potassium zinc telluride (K6ZnTe4) (space group P6_3mc), (0001) in-plane biaxial strain of -2% | GGA-PBE | hole mass (harmonic mean over directions): 0.879 m_e | energy relative to the unstrained cell: 3.133 meV/atom | mean in-plane stress, positive in tension: -0.615 GPa
cesium potassium magnesium telluride (CsKMgTe2) (space group P-4m2) | r²SCAN | hole mass (harmonic mean over directions): 1.310 m_e | shear modulus (Hill average): 6.83 GPa | Young's modulus (Hill average): 18.44 GPa | elastic constant C11: 29.55 GPa | elastic constant C12: 14.66 GPa
lanthanum yttrium scandium oxide (LaYSc2O6) (space group P4/mmm) | GGA-PBE | hole mass (harmonic mean over directions): 0.720 m_e
AgAuO (space group Cmme), +2.4% uniaxial strain along [100], other dimensions held | GGA-PBEsol | hole mass (harmonic mean over directions): 0.293 m_e | energy relative to the unstrained cell: 2.752 meV/atom | uniaxial stress, positive in tension: 2.140 GPa
β-tridymite SiO2, +1.5% shear, axes [1-100] and [11-20] | revPBE+D3(BJ) (remark: doubtful) | hole mass (harmonic mean over directions): 1.469 m_e
tin zinc oxide (SnZnO2) (space group P4mm) | LDA (remark: doubtful) | hole mass (harmonic mean over directions): 1.055 m_e
Sn2Ge2SSe3 (space group Pm), +3% biaxial strain parallel to (001), zero out-of-plane strain | rVV10 | hole mass (harmonic mean over directions): 0.798 m_e | energy relative to the unstrained cell: 11.30 meV/atom | mean in-plane stress, positive in tension: 2.114 GPa
magnesium sulfide (MgS) (space group P6_3mc), +3% biaxial strain parallel to (0001), zero out-of-plane strain | r2SCAN+D4 | hole mass (harmonic mean over directions): 0.743 m_e
strontium aluminum titanium oxide (SrAl2TiO6) (space group R32), 6 GPa | GGA-PBEsol | hole mass (harmonic mean over directions): 1.319 m_e
6H-SiC (space group P63mc), -1.2% biaxial strain in the (11-20) plane | GGA-PBEsol | hole mass (harmonic mean over directions): 0.582 m_e | energy relative to the unstrained cell: 5.157 meV/atom | mean in-plane stress, positive in tension: -6.742 GPa [expt.: SiC (6H, P63mc): hole mass 1 m_e (p-type, Hall measurements)]
K2MgC2O6 (space group R-3m) | LDA+U (remark: doubtful) | hole mass (harmonic mean over directions): 1.612 m_e
TiSi3O8 (space group Fmm2) | r²SCAN | hole mass (harmonic mean over directions): 1.613 m_e
barium zirconium titanium oxide (Ba2ZrTiO6) (space group P4/mmm), (001) in-plane biaxial strain of +0.75% | GGA-PBE (remark: doubtful) | hole mass (harmonic mean over directions): 1.337 m_e
gallium aluminum tin oxide (Ga2Al2SnO8) (space group C2/m) | mBJ | hole mass (harmonic mean over directions): 3.247 m_e
sodium aluminum telluride (NaAlTe2) (space group I4/mcm), 1 GPa | r²SCAN (remark: doubtful) | hole mass (harmonic mean over directions): 0.669 m_e
W2Mo2Se7Te (space group Pm) | PBE+D3(BJ) | hole mass (harmonic mean over directions): 0.968 m_e